Computed values

crystal	space group	system	theory	result
ordered Hg0.5Zn0.5S	R3m	(0001) plane strained biaxially by +3%, remaining dimensions unchanged	Stillinger-Weber (force field)	lowest zone-center optical phonon frequency (negative if imaginary) 61.63 cm⁻¹
K2HgO2	I4/mmm	-0.5% uniaxial strain along [110]	DFT (PBEsol)	lowest zone-center optical phonon frequency (negative if imaginary) 81.92 cm⁻¹; one-third of the trace of the high-frequency dielectric tensor 3.170; directionally averaged long-wavelength refractive index 1.780